First-principles data

Compound, Space group, Functional, Result
Sc3TiBi2P2, P3m1, SevenNet-l3i5 (machine-learned potential), elastic constant C44 44.02 GPa; Poisson's ratio (Hill average) 0.327; longitudinal speed of sound in a polycrystal 4.399 km/s; transverse speed of sound in a polycrystal 2.229 km/s; elastic Debye temperature 266.1 K
Ti4IrAu, P4/mmm, PET-OMat-S (machine-learned potential), elastic constant C44 97.98 GPa; Poisson's ratio (Hill average) 0.317; longitudinal speed of sound in a polycrystal 4.801 km/s; transverse speed of sound in a polycrystal 2.484 km/s; elastic Debye temperature 325.8 K
Hf4W, I4/m, PET-OMat-S (machine-learned potential), elastic constant C44 34.99 GPa; Poisson's ratio (Hill average) 0.358; longitudinal speed of sound in a polycrystal 3.132 km/s; transverse speed of sound in a polycrystal 1.473 km/s; elastic Debye temperature 178.6 K
BaCdTe2, I-4m2, SevenNet-l3i5 (machine-learned potential), elastic constant C44 7.22 GPa; Poisson's ratio (Hill average) 0.349; longitudinal speed of sound in a polycrystal 2.796 km/s; transverse speed of sound in a polycrystal 1.346 km/s; elastic Debye temperature 135.1 K
PtCu2Sn2, P-6m2, PET-MAD-S 1.6 (machine-learned potential), elastic constant C44 22.00 GPa; Poisson's ratio (Hill average) 0.382; longitudinal speed of sound in a polycrystal 3.910 km/s; transverse speed of sound in a polycrystal 1.708 km/s; elastic Debye temperature 218.1 K
Zr3C2, P-3m1, PET-MAD-S 1.6 (machine-learned potential), elastic constant C44 46.78 GPa; Poisson's ratio (Hill average) 0.241; longitudinal speed of sound in a polycrystal 5.931 km/s; transverse speed of sound in a polycrystal 3.463 km/s; elastic Debye temperature 453.8 K
MgNiAgIn, F-43m, HSE06, elastic constant C44 57.58 GPa; Poisson's ratio (Hill average) 0.342
Hg2Mg3S4Se, R3m, PET-OMat-S (machine-learned potential), elastic constant C44 16.28 GPa; Poisson's ratio (Hill average) 0.346; longitudinal speed of sound in a polycrystal 4.059 km/s; transverse speed of sound in a polycrystal 1.968 km/s; elastic Debye temperature 224.2 K
VIrGa, P-62m, MACE-MPA-0 (machine-learned potential), elastic constant C44 51.15 GPa; Poisson's ratio (Hill average) 0.345; longitudinal speed of sound in a polycrystal 4.789 km/s; transverse speed of sound in a polycrystal 2.329 km/s; elastic Debye temperature 321.0 K
MgSc2ZrO6, R3, SevenNet-0 (machine-learned potential), elastic constant C44 71.11 GPa; Poisson's ratio (Hill average) 0.307; longitudinal speed of sound in a polycrystal 7.730 km/s; transverse speed of sound in a polycrystal 4.082 km/s; elastic Debye temperature 593.7 K
NbB4, P63/mmc, SevenNet-l3i5 (machine-learned potential), elastic constant C44 87.10 GPa; Poisson's ratio (Hill average) 0.285; longitudinal speed of sound in a polycrystal 9.238 km/s; transverse speed of sound in a polycrystal 5.064 km/s; elastic Debye temperature 804.6 K
Nb2MoRh, Fm-3m, PBEsol, "elastic constant C44 84.81 GPa; Drude plasma energy (mean over directions) 5.427 eV; resistivity times mean free path, ρλ (mean over directions) 7.389 10⁻¹⁶ Ω m²; Poisson's ratio (Hill average) 0.341; longitudinal speed of sound in a polycrystal 5.895 km/s; transverse speed of sound in a polycrystal 2.893 km/s"
MgZrNi2, P4/mmm, SevenNet-l3i5 (machine-learned potential), elastic constant C44 44.38 GPa; Poisson's ratio (Hill average) 0.328; longitudinal speed of sound in a polycrystal 4.808 km/s; transverse speed of sound in a polycrystal 2.435 km/s; elastic Debye temperature 322.9 K
CaSb2SnO6, R3, MACE-MPA-0 (machine-learned potential), elastic constant C44 10.67 GPa; Poisson's ratio (Hill average) 0.304; longitudinal speed of sound in a polycrystal 3.703 km/s; transverse speed of sound in a polycrystal 1.964 km/s; elastic Debye temperature 254.8 K
LaNi2Al3, P6/mmm, MACE-MPA-0 (machine-learned potential), elastic constant C44 66.58 GPa; Poisson's ratio (Hill average) 0.263; longitudinal speed of sound in a polycrystal 5.575 km/s; transverse speed of sound in a polycrystal 3.160 km/s; elastic Debye temperature 406.4 K
Ba3CaTe4, P4/mmm, PET-OMAD-S+D3(BJ) (machine-learned potential), elastic constant C44 10.09 GPa; Poisson's ratio (Hill average) 0.280; longitudinal speed of sound in a polycrystal 3.426 km/s; transverse speed of sound in a polycrystal 1.893 km/s; elastic Debye temperature 187.2 K